Crystal & Space group & Theory & Result \\
\hline
Tl$_{2}$KPO$_{4}$ & Pmn2$_{1}$, #31 & r²SCAN+rVV10 & exfoliation energy 14.4 meV/Å²; exfoliation energy 38 meV/atom; exfoliation energy from a better stacking 19.4 meV/Å²; layer ionisation energy 5.14 eV \\
Pd$_{3}$Ta$_{4}$Te$_{16}$ & C2/m, #12 & r²SCAN+rVV10 & exfoliation energy 23.4 meV/Å²; exfoliation energy 96 meV/atom; layer states at Fermi level 0.46 per eV per atom; layer work function 4.80 eV; layer thickness between outermost nuclei 4.24 Å \\
HfNiCl$_{6}$ & P$\bar{3}$1c, #163 & r²SCAN+U+rVV10 & exfoliation energy 12.2 meV/Å²; exfoliation energy 50 meV/atom; layer ionisation energy 8.09 eV \\
Mn$_{3}$PS$_{8}$ & R$\bar{3}$m, #166 & r²SCAN+rVV10 & exfoliation energy 18.8 meV/Å²; exfoliation energy 60 meV/atom; exfoliation energy from a better stacking 20.0 meV/Å²; layer ionisation energy 5.71 eV \\
InZnSbF$_{6}$ & P3, #143 & r²SCAN+rVV10 & exfoliation energy 14.2 meV/Å²; exfoliation energy 45 meV/atom; exfoliation energy without relaxing the layer 26.4 meV/Å²; layer step in vacuum level 1.24 eV \\
PdGeTe$_{4}$ & Cmc2$_{1}$, #36 & r²SCAN+rVV10 & exfoliation energy 24.1 meV/Å²; exfoliation energy 87 meV/atom; layer states at Fermi level 0.38 per eV per atom; layer work function 4.40 eV; layer thickness between outermost nuclei 6.04 Å \\
C$_{16}$H$_{11}$Cl$_{4}$CsO$_{6}$ & P$\bar{1}$, #2 & r²SCAN+rVV10 & exfoliation energy 9.8 meV/Å²; exfoliation energy 9 meV/atom; layer ionisation energy 6.07 eV; layer electron affinity 2.35 eV \\
Ni2FeTe3 & P21/m & r²SCAN+rVV10 & exfoliation energy 26.1 meV/Å²; exfoliation energy 83 meV/atom; layer states at Fermi level 0.41 per eV per atom; layer work function 4.68 eV; layer net moment 2.85 μB per formula unit \\
AuSiTe & C2/m, #12 & r²SCAN+rVV10 & exfoliation energy 25.2 meV/Å²; exfoliation energy 77 meV/atom; exfoliation energy from a better stacking 25.5 meV/Å²; layer states at Fermi level 0.32 per eV per atom; layer work function 4.38 eV \\
SnCrSe$_{3}$ & R$\bar{3}$, #148 & r²SCAN+rVV10 & exfoliation energy 22.2 meV/Å²; exfoliation energy 82 meV/atom; layer ionisation energy 5.58 eV \\
MnPS3 & C2/m & r²SCAN+rVV10 & exfoliation energy 16.2 meV/Å²; exfoliation energy 51 meV/atom; layer ionisation energy 6.20 eV; layer electron affinity 4.13 eV; layer thickness between outermost nuclei 3.24 Å \\
GeTe & R$\bar{3}$m, #166 & r²SCAN+rVV10 & exfoliation energy 30.5 meV/Å²; exfoliation energy 211 meV/atom; layer step in vacuum level 0.06 eV \\
Sn$_{2}$InLiCl$_{6}$ & R3, #146 & r²SCAN+rVV10 & exfoliation energy 14.3 meV/Å²; exfoliation energy 58 meV/atom; layer step in vacuum level 0.23 eV \\
MgPbGe$_{2}$Cl$_{8}$ & P$\bar{1}$, #2 & r²SCAN+rVV10 & exfoliation energy 17.1 meV/Å²; exfoliation energy 67 meV/atom; exfoliation energy without relaxing the layer 21.1 meV/Å²; layer ionisation energy 6.91 eV \\
PtCa$_{4}$ & Cmce, #64 & r²SCAN+rVV10 & exfoliation energy 61.7 meV/Å²; exfoliation energy 323 meV/atom; layer states at Fermi level 0.74 per eV per atom; layer work function 2.82 eV; layer thickness between outermost nuclei 4.45 Å \\
InBiS$_{3}$ & Ama2, #40 & r²SCAN+rVV10 & exfoliation energy 14.9 meV/Å²; exfoliation energy 39 meV/atom; exfoliation energy from a better stacking 16.9 meV/Å² \\
ZrCr$_{2}$O$_{8}$ & P$\bar{3}$m1, #164 & r²SCAN+rVV10 & exfoliation energy 24.1 meV/Å²; exfoliation energy 62 meV/atom; layer ionisation energy 8.93 eV; layer electron affinity 6.45 eV \\
BN & P6$_{3}$/mmc, #194 & r²SCAN+rVV10 & exfoliation energy 16.7 meV/Å²; exfoliation energy 45 meV/atom; exfoliation energy from a better stacking 21.7 meV/Å²; layer ionisation energy 6.04 eV \\
AlNi$_{5}$Te$_{2}$ & I4/mmm, #139 & r²SCAN+rVV10 & exfoliation energy 26.2 meV/Å²; exfoliation energy 43 meV/atom; layer states at Fermi level 0.33 per eV per atom; layer work function 4.42 eV; layer thickness between outermost nuclei 6.86 Å \\
MnGeO$_{2}$ & P2$_{1}$, #4 & r²SCAN+U+rVV10 & exfoliation energy 37.8 meV/Å²; exfoliation energy 66 meV/atom; layer ionisation energy 5.95 eV; layer electron affinity 3.65 eV \\
BaAg$_{2}$C$_{2}$O$_{6}$ & P$\bar{3}$, #147 & r²SCAN+rVV10 & exfoliation energy 22.0 meV/Å²; exfoliation energy 54 meV/atom; exfoliation energy from a better stacking 31.7 meV/Å²; layer ionisation energy 5.97 eV \\
NaTlBeF4 & P21/m & r²SCAN+rVV10 & exfoliation energy 21.0 meV/Å²; exfoliation energy 40 meV/atom; layer ionisation energy 6.95 eV \\
ThOBr & R$\bar{3}$m, #166 & r²SCAN+rVV10 & exfoliation energy 14.3 meV/Å²; exfoliation energy 34 meV/atom; exfoliation energy from a better stacking 14.5 meV/Å² \\
HfSn2F8 & C2/m & r²SCAN+rVV10 & exfoliation energy 12.5 meV/Å²; exfoliation energy 40 meV/atom; layer ionisation energy 6.71 eV \\